Crystal & System & Method & Remark & Bader charge on the attacked Ge atom [e] & AIM charge on the departing selenium atom [e] & QTAIM charge of the molecule's O atom [e] & net atomic charge of the transferred H from Bader analysis [e] \\
\hline
amorphous GeSe2 & reaction Ge-Se + H2O → Ge-OH + H-Se of one molecule with one Ge-Se bond, at one 2.36 Å bond picked as typical, with the attacked Ge bonded to 4 Se, and the leaving Se to 2 Ge at an angle of 95° to the bond, with the molecule beside it, before it reacts & r2SCAN+rVV10 & a learned potential made the glass & 0.97 & -0.48 & -1.25 & 0.60 \\